Li2HgSiTe4 in I-42m, No. 121 by r2SCAN+rVV10 => electron mass m* in the basal (ab) plane 0.15 mₑ, me*[001] 0.29 mₑ
SrP4 in P2_1/c, No. 14 by r2SCAN+rVV10 => conduction-band effective mass at 15° from [101] 0.36 mₑ, effective electron mass in the b direction 1.6 mₑ, electron effective mass along [10−1] 2.9 mₑ
LaPrCu2O2S2 in P4mm by r2SCAN => electron mass m* in the basal (ab) plane 0.44 mₑ, me*[001] 3.3 mₑ
KPbCrCl6 in P312, No. 149 by r2SCAN+U+rVV10 => electron mass m* in the basal (ab) plane 12 mₑ, me*[001] 7.9 mₑ
InTa4Te6Se2 in Imm2 by r2SCAN+rVV10 => electron effective mass me* along the a direction 1.6 mₑ, effective electron mass in the b direction 1.9 mₑ, me*[001] 2.2 mₑ
K3Li2NbF9 in P-3m1, No. 164 by r2SCAN => electron mass m* in the basal (ab) plane 26 mₑ
BeZnSn2As4 in I-42m, No. 121 by r2SCAN => electron mass m* in the basal (ab) plane 0.14 mₑ, me*[001] 0.15 mₑ
RaPa2S6 in P-31m, No. 162 by r2SCAN+rVV10 => electron mass m* in the basal (ab) plane 7.0 mₑ, me*[001] 10 mₑ
Sr2BrClF2 in P4mm, No. 99 by r2SCAN => electron mass m* in the basal (ab) plane 0.45 mₑ, me*[001] 0.93 mₑ
Ba11InSb9 in Iba2, No. 45 by r2SCAN+rVV10 => me*[001] 1.3 mₑ, effective electron mass in the b direction 1.3 mₑ, electron effective mass me* along the a direction 11 mₑ
MgGa2Te2Se2 in C2, No. 5 by r2SCAN+rVV10 => me* at 7° from a 0.27 mₑ, electron effective mass at 7° from the normal to the ab plane 0.33 mₑ, effective electron mass in the b direction 0.34 mₑ
Tl2RuOF5 in I4mm, No. 107 by r2SCAN => me*[001] 49 mₑ